Simulation summary

Task: estimate the HSE result for free carriers (electrons) in HoAgSn (P6$_{3}$mc, hexagonal).
Answer: thermoelectric power at 600 K and a carrier density of 1e+18 cm⁻³ -20 μV K⁻¹, thermoelectric power at 600 K and a carrier density of 1e+19 cm⁻³ -20 μV K⁻¹, thermoelectric power at 600 K and a carrier density of 1e+20 cm⁻³ -21 μV K⁻¹ and thermoelectric power at 600 K and a carrier density of 1e+21 cm⁻³ -23 μV K⁻¹

Task: estimate the HSE06 with spin–orbit coupling result for holes in BaSrO2 (R-3m).
Answer: thermoelectric power at 600 K and a carrier density of 1e+18 cm⁻³ 873 μV K⁻¹, thermoelectric power at 600 K and a carrier density of 1e+19 cm⁻³ 675 μV K⁻¹, thermoelectric power at 600 K and a carrier density of 1e+20 cm⁻³ 478 μV K⁻¹ and thermoelectric power at 600 K and a carrier density of 1e+21 cm⁻³ 287 μV K⁻¹

Q: What does HSE06 with spin–orbit coupling give for free carriers (electrons) in MgGa$_{2}$SiN$_{4}$ (I-42m, tetragonal)?
A: The thermoelectric power at 600 K and a carrier density of 1e+18 cm⁻³ is -427 μV K⁻¹, the thermoelectric power at 600 K and a carrier density of 1e+19 cm⁻³ is -235 μV K⁻¹ and the thermoelectric power at 600 K and a carrier density of 1e+20 cm⁻³ is -84 μV K⁻¹.

Q: What does HSE06 with spin–orbit coupling give for positive charge carriers (holes) in Bi$_{3}$SeS$_{3}$ (P2$_{1}$/m, monoclinic)?
A: The thermoelectric power at 600 K and a carrier density of 1e+18 cm⁻³ is -5 μV K⁻¹, the thermoelectric power at 600 K and a carrier density of 1e+19 cm⁻³ is -5 μV K⁻¹, the thermoelectric power at 600 K and a carrier density of 1e+20 cm⁻³ is -5 μV K⁻¹ and the thermoelectric power at 600 K and a carrier density of 1e+21 cm⁻³ is -15 μV K⁻¹.

Q: What does r2SCAN with spin–orbit coupling give for positive charge carriers (holes) in calcite-type AlBO$_{3}$?
A: The thermoelectric power at 600 K and a carrier density of 1e+18 cm⁻³ is 770 μV K⁻¹, the thermoelectric power at 600 K and a carrier density of 1e+19 cm⁻³ is 572 μV K⁻¹, the thermoelectric power at 600 K and a carrier density of 1e+20 cm⁻³ is 375 μV K⁻¹ and the thermoelectric power at 600 K and a carrier density of 1e+21 cm⁻³ is 194 μV K⁻¹.

Q: What does HSE06 with spin–orbit coupling give for electrons in BaZn(CO3)F2 (P63/m)?
A: The thermoelectric power at 600 K and a carrier density of 1e+18 cm⁻³ is -500 μV K⁻¹, the thermoelectric power at 600 K and a carrier density of 1e+19 cm⁻³ is -304 μV K⁻¹, the thermoelectric power at 600 K and a carrier density of 1e+20 cm⁻³ is -131 μV K⁻¹ and the thermoelectric power at 600 K and a carrier density of 1e+21 cm⁻³ is -57 μV K⁻¹.

Task: estimate the r2SCAN with spin–orbit coupling result for electrons in K2AgNbS4 (Fddd).
Answer: thermoelectric power at 600 K and a carrier density of 1e+18 cm⁻³ -751 μV K⁻¹, thermoelectric power at 600 K and a carrier density of 1e+19 cm⁻³ -552 μV K⁻¹, thermoelectric power at 600 K and a carrier density of 1e+20 cm⁻³ -354 μV K⁻¹ and thermoelectric power at 600 K and a carrier density of 1e+21 cm⁻³ -156 μV K⁻¹

Task: estimate the r2SCAN with spin–orbit coupling result for free carriers (electrons) in CeTi$_{2}$O$_{6}$ (C2/c, monoclinic) (remark: The undoped crystal's own electrons and holes change the coefficient by 10 μV/K or more up to 10¹⁹ per cm³ at 900 K, and the second set's often at heavier doping and lower temperature too. Those values hang on the gap, and on giving electrons and holes the same relaxation time. r2SCAN usually makes a gap too narrow. HSE06 gives these bands a gap of 3.08 eV; The electrons are so heavy that they may hop rather than move in bands, which the calculation assumes).
Answer: thermoelectric power at 600 K and a carrier density of 1e+18 cm⁻³ -894 μV K⁻¹, thermoelectric power at 600 K and a carrier density of 1e+19 cm⁻³ -696 μV K⁻¹, thermoelectric power at 600 K and a carrier density of 1e+20 cm⁻³ -497 μV K⁻¹ and thermoelectric power at 600 K and a carrier density of 1e+21 cm⁻³ -298 μV K⁻¹

Q: What does r2SCAN with spin–orbit coupling give for free carriers (electrons) in ZrRh$_{3}$B (Pm-3m, cubic) (remark: The undoped crystal's own electrons and holes change the coefficient by 10 μV/K or more up to 10²⁰ per cm³ at 300 K, up to 10²⁰ at 600 K and up to 10²⁰ at 900 K, and the second set's often at heavier doping and lower temperature too. Those values, of which some even have their sign reversed, hang on the overlap, and on giving electrons and holes the same relaxation time. r2SCAN can close a real gap. HSE06 gives these bands no gap)?
A: The thermoelectric power at 600 K and a carrier density of 1e+18 cm⁻³ is -6 μV K⁻¹, the thermoelectric power at 600 K and a carrier density of 1e+19 cm⁻³ is -8 μV K⁻¹, the thermoelectric power at 600 K and a carrier density of 1e+20 cm⁻³ is -23 μV K⁻¹ and the thermoelectric power at 600 K and a carrier density of 1e+21 cm⁻³ is -47 μV K⁻¹.

Task: estimate the r2SCAN with spin–orbit coupling result for positive charge carriers (holes) in Ba$_{4}$ZrN$_{4}$ (P-1, triclinic) (remark: The undoped crystal's own electrons and holes change the coefficient by 10 μV/K or more up to 10¹⁸ per cm³ at 900 K, and the second set's often at heavier doping and lower temperature too. Those values hang on the gap, and on giving electrons and holes the same relaxation time. r2SCAN usually makes a gap too narrow. HSE06 gives these bands a gap of 1.84 eV).
Answer: thermoelectric power at 600 K and a carrier density of 1e+18 cm⁻³ 659 μV K⁻¹, thermoelectric power at 600 K and a carrier density of 1e+19 cm⁻³ 461 μV K⁻¹, thermoelectric power at 600 K and a carrier density of 1e+20 cm⁻³ 269 μV K⁻¹ and thermoelectric power at 600 K and a carrier density of 1e+21 cm⁻³ 105 μV K⁻¹

Q: What does r2SCAN with spin–orbit coupling give for positive charge carriers (holes) in wurtzite CdTe (remark: The undoped crystal's own electrons and holes change the coefficient by 10 μV/K or more up to 10¹⁸ per cm³ at 900 K, and the second set's often at heavier doping and lower temperature too. Those values hang on the gap, and on giving electrons and holes the same relaxation time. r2SCAN usually makes a gap too narrow. HSE06 gives these bands a gap of 1.32 eV)?
A: The thermoelectric power at 600 K and a carrier density of 1e+18 cm⁻³ is 568 μV K⁻¹, the thermoelectric power at 600 K and a carrier density of 1e+19 cm⁻³ is 372 μV K⁻¹, the thermoelectric power at 600 K and a carrier density of 1e+20 cm⁻³ is 189 μV K⁻¹ and the thermoelectric power at 600 K and a carrier density of 1e+21 cm⁻³ is 60 μV K⁻¹.

Q: What does HSE06 with spin–orbit coupling give for positive charge carriers (holes) in Ba$_{2}$In$_{2}$O$_{5}$ (Ima2, orthorhombic)?
A: The thermoelectric power at 600 K and a carrier density of 1e+18 cm⁻³ is 579 μV K⁻¹, the thermoelectric power at 600 K and a carrier density of 1e+19 cm⁻³ is 381 μV K⁻¹, the thermoelectric power at 600 K and a carrier density of 1e+20 cm⁻³ is 184 μV K⁻¹ and the thermoelectric power at 600 K and a carrier density of 1e+21 cm⁻³ is 32 μV K⁻¹.

Task: estimate the r2SCAN with spin–orbit coupling result for positive charge carriers (holes) in ZnSnF$_{4}$ (P-1, triclinic).
Answer: thermoelectric power at 600 K and a carrier density of 1e+18 cm⁻³ 690 μV K⁻¹, thermoelectric power at 600 K and a carrier density of 1e+19 cm⁻³ 492 μV K⁻¹, thermoelectric power at 600 K and a carrier density of 1e+20 cm⁻³ 295 μV K⁻¹ and thermoelectric power at 600 K and a carrier density of 1e+21 cm⁻³ 111 μV K⁻¹

Task: estimate the r2SCAN with spin–orbit coupling result for free carriers (electrons) in Cs$_{2}$KSmCl$_{6}$ (Fm-3m, cubic).
Answer: thermoelectric power at 600 K and a carrier density of 1e+18 cm⁻³ -729 μV K⁻¹, thermoelectric power at 600 K and a carrier density of 1e+19 cm⁻³ -531 μV K⁻¹, thermoelectric power at 600 K and a carrier density of 1e+20 cm⁻³ -335 μV K⁻¹ and thermoelectric power at 600 K and a carrier density of 1e+21 cm⁻³ -149 μV K⁻¹

Q: What does HSE06 with spin–orbit coupling give for free carriers (electrons) in Bi$_{2}$Ge$_{3}$Te$_{6}$ (R3m, rhombohedral)?
A: The thermoelectric power at 600 K and a carrier density of 1e+18 cm⁻³ is -20 μV K⁻¹, the thermoelectric power at 600 K and a carrier density of 1e+19 cm⁻³ is -25 μV K⁻¹, the thermoelectric power at 600 K and a carrier density of 1e+20 cm⁻³ is -65 μV K⁻¹ and the thermoelectric power at 600 K and a carrier density of 1e+21 cm⁻³ is -60 μV K⁻¹.

Q: What does HSE06 with spin–orbit coupling give for positive charge carriers (holes) in SnSb$_{2}$Te$_{4}$ (R-3m, rhombohedral)?
A: The thermoelectric power at 600 K and a carrier density of 1e+18 cm⁻³ is 164 μV K⁻¹, the thermoelectric power at 600 K and a carrier density of 1e+19 cm⁻³ is 314 μV K⁻¹, the thermoelectric power at 600 K and a carrier density of 1e+20 cm⁻³ is 191 μV K⁻¹ and the thermoelectric power at 600 K and a carrier density of 1e+21 cm⁻³ is 60 μV K⁻¹.

Task: estimate the HSE06 with spin–orbit coupling result for positive charge carriers (holes) in BaY$_{2}$O$_{4}$ (Cmcm, orthorhombic).
Answer: thermoelectric power at 600 K and a carrier density of 1e+18 cm⁻³ 818 μV K⁻¹, thermoelectric power at 600 K and a carrier density of 1e+19 cm⁻³ 620 μV K⁻¹, thermoelectric power at 600 K and a carrier density of 1e+20 cm⁻³ 422 μV K⁻¹ and thermoelectric power at 600 K and a carrier density of 1e+21 cm⁻³ 226 μV K⁻¹

Task: estimate the HSE06 with spin–orbit coupling result for free carriers (electrons) in CaZn$_{7}$O$_{8}$ (P3m1, trigonal).
Answer: thermoelectric power at 600 K and a carrier density of 1e+18 cm⁻³ -417 μV K⁻¹, thermoelectric power at 600 K and a carrier density of 1e+19 cm⁻³ -226 μV K⁻¹ and thermoelectric power at 600 K and a carrier density of 1e+20 cm⁻³ -77 μV K⁻¹

Q: What does HSE06 with spin–orbit coupling give for holes in ScSnSe3 (Cmc21)?
A: The thermoelectric power at 600 K and a carrier density of 1e+18 cm⁻³ is 3 μV K⁻¹, the thermoelectric power at 600 K and a carrier density of 1e+19 cm⁻³ is 3 μV K⁻¹, the thermoelectric power at 600 K and a carrier density of 1e+20 cm⁻³ is 3 μV K⁻¹ and the thermoelectric power at 600 K and a carrier density of 1e+21 cm⁻³ is -2 μV K⁻¹.

Q: What does r2SCAN with spin–orbit coupling give for free carriers (electrons) in K$_{3}$Ta(O$_{2}$)$_{4}$ (I-42m, tetragonal)?
A: The thermoelectric power at 600 K and a carrier density of 1e+18 cm⁻³ is -726 μV K⁻¹, the thermoelectric power at 600 K and a carrier density of 1e+19 cm⁻³ is -528 μV K⁻¹, the thermoelectric power at 600 K and a carrier density of 1e+20 cm⁻³ is -332 μV K⁻¹ and the thermoelectric power at 600 K and a carrier density of 1e+21 cm⁻³ is -153 μV K⁻¹.

Task: estimate the HSE06 with spin–orbit coupling result for free carriers (electrons) in Al$_{2}$Si$_{2}$O$_{7}$ (C2/c, monoclinic).
Answer: thermoelectric power at 600 K and a carrier density of 1e+18 cm⁻³ -476 μV K⁻¹, thermoelectric power at 600 K and a carrier density of 1e+19 cm⁻³ -281 μV K⁻¹ and thermoelectric power at 600 K and a carrier density of 1e+20 cm⁻³ -111 μV K⁻¹

Q: What does r2SCAN with spin–orbit coupling give for holes in PtSeO3 (P21/m)?
A: The thermoelectric power at 600 K and a carrier density of 1e+18 cm⁻³ is 771 μV K⁻¹, the thermoelectric power at 600 K and a carrier density of 1e+19 cm⁻³ is 573 μV K⁻¹, the thermoelectric power at 600 K and a carrier density of 1e+20 cm⁻³ is 376 μV K⁻¹ and the thermoelectric power at 600 K and a carrier density of 1e+21 cm⁻³ is 188 μV K⁻¹.

Task: estimate the r2SCAN with spin–orbit coupling result for free carriers (electrons) in BaC$_{2}$S$_{2}$O$_{6}$F$_{6}$ (C2/c, monoclinic).
Answer: thermoelectric power at 600 K and a carrier density of 1e+18 cm⁻³ -735 μV K⁻¹, thermoelectric power at 600 K and a carrier density of 1e+19 cm⁻³ -536 μV K⁻¹, thermoelectric power at 600 K and a carrier density of 1e+20 cm⁻³ -338 μV K⁻¹ and thermoelectric power at 600 K and a carrier density of 1e+21 cm⁻³ -142 μV K⁻¹

Task: estimate the r2SCAN with spin–orbit coupling result for free carriers (electrons) in HoSF (P4/nmm, tetragonal).
Answer: thermoelectric power at 600 K and a carrier density of 1e+18 cm⁻³ -475 μV K⁻¹, thermoelectric power at 600 K and a carrier density of 1e+19 cm⁻³ -280 μV K⁻¹ and thermoelectric power at 600 K and a carrier density of 1e+20 cm⁻³ -110 μV K⁻¹